Simulation summary

With r2SCAN, we obtain for vanadium (V, which isn't a vacancy) on Pb's site in tetragonal PbTiO3 [P4mm] a Bader charge of the V atom (defect charge +3) of 2.27 e, a Bader charge of the V atom (defect charge +1) of 1.86 e and a Bader charge of the V atom (defect charge 0) of 1.53 e.
With r2SCAN, we obtain for vanadium (V, which isn't a vacancy) on Si's site in zinc-blende GeSi [F-43m] a Bader charge of the V atom (defect charge -1) of 1.00 e.
Calculations on a vanadium atom occupying an Al lattice site in zinc blende AlP [F-43m] with r2SCAN yield a Bader charge of the V atom (defect charge +1) of 1.38 e, a Bader charge of the V atom (defect charge 0) of 1.32 e and a Bader charge of the V atom (defect charge -1) of 1.19 e.